First-principles data

Formula & Symmetry & Case & Method & Result \\
\hline
TmRu4B4 & No. 142 & - & r2SCAN & unscreened plasma energy of free electrons 2.14 eV; least unscreened plasma energy over polarisations 1.83 eV; lowest plasmon 23.61 eV; sunlight absorbed by an opaque piece 44 %; daylight through a 10 nm film 17 %; width of hyperbolic range 0.00 eV \\
Tl2SbI5 & No. 12 & 121Sb Mössbauer spectrum & r2SCAN+rVV10 & isomer shift against InSb (Sb) -7.59 mm/s; quadrupole coupling (Sb) -2.31 mm/s; field gradient Vzz (Sb) 5.27 ×10²¹ V/m²; field gradient's asymmetry (Sb) 0.11 \\
MgCu2Zn9 & No. 191 & - & r2SCAN & mean Bader charge (Mg) 1.56 e; mean Bader charge (Cu) -0.29 e; mean Bader charge (Zn) -0.11 e \\
Ca3Ag3Ga8 & Immm & - & r2SCAN & permittivity at 633 nm (ε1) -3.1; permittivity at 633 nm (ε2) 31 \\
PdHfSe2 & P21/c & - & r2SCAN+rVV10 shifted to the HSE06 gap & refractive index at long wavelengths 3.36; electronic permittivity 11.3; refractive index at 589 nm 3.88; birefringence at long wavelengths 0.707; birefringence at 589 nm 0.816; onset of direct absorption at 1 per μm 1.05 eV \\
Mg8Ag2In & No. 44 & - & r2SCAN & electrons per atom (filled shells, Ag 4d) 9.9; band centre from the Fermi level (filled shells, Ag 4d) -5.46 eV; electrons per atom (filled shells, In 5s) 1.7; band centre from the Fermi level (filled shells, In 5s) -6.03 eV; electrons per atom (filled shells, In 5p) 4.0; band centre from the Fermi level (filled shells, In 5p) -2.53 eV \\
Mo2GeB & P63/mmc & - & r2SCAN & shear modulus 107 GPa; Young's modulus 277 GPa; Poisson ratio 0.29; density 8.44 g/cm³; hydrostatic bulk modulus 221 GPa; universal anisotropy index 2.0 \\
La13Gd3O24 & No. 5 & - & r2SCAN & mean electron effective mass 0.74 m_e \\